DFT results

When Mn2 S4 Sc1 in P4₁ is calculated with DFT (r2SCAN), the enthalpy of formation is -1.40 eV/atom.